DFT results

r2SCAN+rVV10 predicts that NbW2HfSe8 (Pmm2, orthorhombic) has a density of states within about 0.4 eV of the Fermi energy of 0.455 states/eV per atom.
GGA-PBE gives Nb3AsP2 (Cm, monoclinic) (Cm atomic arrangement with 25% mixed pairs) (remark: doubtful: it includes the strain energy of another functional's geometry) a ΔH_f of -0.91 eV atom⁻¹.
PBE+SOC predicts that CsCl-type MgAg (uniaxial strain ε = +3% along [110]) has a density of states within about 0.2 eV of the Fermi energy of 0.273 states/eV per atom, a mean Fermi velocity ⟨v_F⟩ of 12.59 10⁵ m/s, an elastic strain energy of 5.283 meV atom⁻¹ and a uniaxial normal stress (compression negative) of 2.950 GPa.
GGA-PBEsol gives In5BN6 (Cm) a ΔH_f of -0.01 eV atom⁻¹.
GGA-PBE gives Li8WO6 (R-3, rhombohedral) (-3% biaxial strain parallel to (0001)) (remark: doubtful) a density of states within about 0.4 eV of the Fermi energy of 0.430 states/eV per atom.
PW91 predicts that TaNbN2 (Imm2) has a computed bandgap of 0.39 eV.
GGA-PBEsol gives B2 VRu a density of states within about 0.2 eV of the Fermi energy of 1.534 states/eV per atom, a mean Fermi velocity ⟨v_F⟩ of 3.141 10⁵ m/s, a Voigt–Reuss–Hill shear modulus of 88.78 GPa, a Young's modulus (Voigt–Reuss–Hill average) of 240.9 GPa, an elastic stiffness coefficient c11 of 367.8 GPa and an elastic stiffness coefficient c12 of 237.2 GPa.
r²SCAN gives Mg2InGa3O8 (R-3m, rhombohedral) (+0.8% biaxial strain parallel to (0001)) (remark: doubtful) a hole effective mass (harmonic mean over directions) of 1.577 mₑ.
PET-OMat-S (machine-learned potential) predicts that HfTa5C6 (P-3m1) has a Voigt–Reuss–Hill shear modulus of 184.1 GPa, a Young's modulus (Voigt–Reuss–Hill average) of 458.1 GPa, an elastic stiffness coefficient c11 of 532.9 GPa, an elastic stiffness coefficient c12 of 165.9 GPa, an elastic stiffness coefficient c13 of 198.3 GPa and an elastic stiffness coefficient c33 of 495.6 GPa.
PBE+D3(BJ) gives SiPI (Ima2, orthorhombic) a ΔH_f of 0.02 eV atom⁻¹.
GGA-PBE predicts that ZrTiO4 (P-4m2) has a volume of 10.9 Å³ per atom.
TPSS predicts that V2WMoTe8 (Pmm2, orthorhombic) (remark: doubtful) has a density of states within about 0.4 eV of the Fermi energy of 0.532 states/eV per atom.
HSE06 gives HfZrGeTiO8 (I-4, tetragonal) (lattice parameters set to HfZrGeSiO8 values) a computed minimum direct band gap of 5.342 eV.
LDA gives Ge4Se3S (Cmc21, orthorhombic) a ΔH_f of -0.26 eV atom⁻¹.
GGA-PBE predicts that CsO (Immm, orthorhombic) (uniaxial strain ε = +1% along [001]) has a hole effective mass (harmonic mean over directions) of 2.011 mₑ.
PBE+D3(BJ) predicts that Mg2SiO4 (P-3m1, trigonal) (uniaxial ε_[0001] = +2%, ε_⊥ = 0) has a hole effective mass (harmonic mean over directions) of 3.572 mₑ.